r2SCAN meta-GGA run on Al₆ZnOs₄Si in C2, #5 finished: theoretical least direct gap = 0.91 eV
HSE06 hybrid DFT run on ZnIn2Te4 in I-4 finished: theoretical least direct gap = 1.71 eV, theoretical band gap with spin-orbit coupling = 1.41 eV, density = 5.55 g/cm³, energy above competing phases = -16 meV/atom [measured: smallest direct gap 1.87 eV (reflectivity), band gap 1.4 eV (indirect, photoconductivity), density 5.83 g/cm³ (defect chalcopyrite)]
r²SCAN+rVV10 run on Li2Mg(CO3)2·2H2O in P21/c finished: theoretical least direct gap = 5.98 eV
HSE06 hybrid DFT run on In2(CO3)3 in R-3c finished: theoretical least direct gap = 5.54 eV, theoretical band gap with spin-orbit coupling = 5.51 eV, density = 3.66 g/cm³, energy above competing phases = -7 meV/atom
HSE06 hybrid DFT run on Bi2CdO6 in P-31m finished: theoretical least direct gap = 1.61 eV
HSE06 hybrid DFT run on Sr₂O₃ in I4₁/amd, #141 finished: theoretical least direct gap = 4.86 eV, density = 4.85 g/cm³, energy above competing phases = 39 meV/atom
HSE06 hybrid DFT run on kesterite ZnAg₂GeS₄ in I-4, #82 finished: theoretical least direct gap = 2.16 eV, theoretical band gap with spin-orbit coupling = 2.15 eV [measured: ZnAg2GeS4 (phase not stated): band gap 2.5 eV (powder); ZnAg2GeS4 (tetragonal, I-42m): band gap 2.5 eV]
r2SCAN meta-GGA run on MgAl2SiC3 in Pbca finished: theoretical least direct gap = 2.57 eV
HSE06 hybrid DFT run on Sn₂LiNa₃O₆ in C2/m, #12 finished: theoretical least direct gap = 4.71 eV, theoretical band gap with spin-orbit coupling = 4.59 eV
HSE06 hybrid DFT run on Al₂CaGeO₆ in P-1, #2 finished: theoretical least direct gap = 5.93 eV, theoretical band gap with spin-orbit coupling = 5.70 eV
HSE06 hybrid DFT run on ZnMgTe₂ in Pna2₁, #33 finished: theoretical least direct gap = 2.77 eV, theoretical band gap with spin-orbit coupling = 2.48 eV
HSE06 hybrid DFT run on Mo₃Sb₂O₁₄ in P-1, #2 finished: theoretical least direct gap = 2.70 eV
r²SCAN+rVV10 run on In₂Tl₂SiS₆ in I4/mcm, #140 finished: theoretical least direct gap = 2.29 eV
HSE06 hybrid DFT run on Sr₂Nb₂O₇ (strontium pyroniobate) in Cmc2₁, #36 finished: theoretical least direct gap = 4.41 eV [measured: band gap 3.9 eV (layered perovskite)]
HSE06 hybrid DFT run on AlLiRb₂As₂ in Ibam, #72 finished: theoretical least direct gap = 2.29 eV, theoretical band gap with spin-orbit coupling = 2.13 eV
HSE06 hybrid DFT run on Y8O10(O2)F2 in P-1 finished: theoretical least direct gap = 5.15 eV
HSE06 hybrid DFT run on Hg₈GdP₁₅ in P1, #1 finished: theoretical least direct gap = 0.25 eV
HSE06 hybrid DFT run on GaHo₄SbS₉ in Aea2, #41 (remark: 4f levels left out) finished: theoretical least direct gap = 3.21 eV
HSE06 hybrid DFT run on Mo₃WV₄O₂₂ in Cc, #9 finished: theoretical least direct gap = 2.47 eV
r2SCAN meta-GGA run on RhYO₃ in R-3, #148 finished: theoretical least direct gap = 1.85 eV
HSE06 hybrid DFT run on Li3La3W2O12 in Ia-3d finished: theoretical least direct gap = 4.70 eV
HSE06 hybrid DFT run on TiBa₃O₅ in P3₁21, #152 finished: theoretical least direct gap = 4.81 eV, theoretical band gap with spin-orbit coupling = 4.81 eV, density = 5.68 g/cm³, energy above competing phases = 79 meV/atom
HSE06 hybrid DFT run on RaH₂ in Fm-3m, #225 finished: theoretical least direct gap = 2.83 eV
HSE06 hybrid DFT run on Zn₃O₂F₂ in F-43m, #216 finished: theoretical least direct gap = 2.42 eV, density = 5.41 g/cm³, energy above competing phases = 170 meV/atom
HSE06 hybrid DFT run on Hg₃Ge₁₇ in Fd-3m, #227 finished: theoretical least direct gap = 0.62 eV, theoretical band gap with spin-orbit coupling = 0.29 eV
HSE06 hybrid DFT run on ZnMg₂O₃ in Immm, #71 finished: theoretical least direct gap = 5.38 eV, density = 4.75 g/cm³, energy above competing phases = 40 meV/atom
HSE06 hybrid DFT run on LiCs₃Ge₄O₁₀ in P-42₁m, #113 finished: theoretical least direct gap = 4.66 eV, theoretical band gap with spin-orbit coupling = 4.63 eV, density = 3.93 g/cm³, energy above competing phases = 15 meV/atom
HSE06 hybrid DFT run on CaBa₂SeO₆ in Fm-3m, #225 finished: theoretical least direct gap = 4.48 eV, theoretical band gap with spin-orbit coupling = 4.47 eV, density = 5.93 g/cm³, energy above competing phases = -29 meV/atom
HSE06 hybrid DFT run on WSc₆N₈ in Fmm2, #42 finished: theoretical least direct gap = 1.55 eV
HSE06 hybrid DFT run on ReN₂H in Pmn2₁, #31 finished: theoretical least direct gap = 2.36 eV
HSE06 hybrid DFT run on ScSbO₄ in I4₁md, #109 finished: theoretical least direct gap = 3.03 eV, theoretical band gap with spin-orbit coupling = 3.04 eV
HSE06 hybrid DFT run on SnMgK₂Se₄ in I-42m, #121 finished: theoretical least direct gap = 2.99 eV